First-principles data

Task: estimate the PBEsol on HSE06 geometries result for Ca on Y's site next to Hf on Y's site in cubic Y2O3 (Ia-3) (charge -1, spin 1/2, on the Y site with 6 O at a mean 2.28 Å and the Y site with 6 O at a mean 2.28 Å, about C1 symmetry, nucleus: Y with 6 O at 2.24 to 2.38 Å, 3.79 Å from the atom with the most spin) (remark: hardly checked against measurements for such a metal; the orbital term is left out, and may be large; the isotropic part lacks core polarization).
Answer: A_iso(⁸⁹Y) -22.5 MHz and A_dip(⁸⁹Y) (A∥ = A_iso + 2A_dip) -2.36 MHz

Task: estimate the DD-PBE0 on HSE06 geometries result for a N substitutional on O complexed with an Y substitutional on Zr in monoclinic ZrO2 (charge +3, spin 1/2, on the O site with 3 Zr at a mean 2.09 Å, about C1 symmetry, nucleus: Y with 6 O at 2.16 to 2.35 Å, part of the defect, 3.63 Å from the atom with the most spin) (remark: the isotropic part lacks core polarization).
Answer: A_iso(⁸⁹Y) -0.24 MHz and A_dip(⁸⁹Y) (A∥ = A_iso + 2A_dip) -0.13 MHz

Task: estimate the r2SCAN on HSE06 geometries result for an Y substitutional on Al complexed with the Al vacancy in wurtzite AlN (P6_3mc, #186) (charge 0, spin 3/2, about Cs symmetry, nucleus: Y with 5 N at 2.15 to 2.61 Å, part of the defect, 4.28 Å from the atom with the most spin) (remark: the isotropic part lacks core polarization).
Answer: A_iso(⁸⁹Y) 1.75 MHz and A_dip(⁸⁹Y) (A∥ = A_iso + 2A_dip) -0.63 MHz